First-principles data

Within N12, YCrPt6 (P4/mmm) is found to have a density of states within about 0.2 eV of the Fermi level of 1.079 states/eV per atom, a spin polarisation near the Fermi level of 48.87 % and a largest spin moment on one atom of 2.517 μB.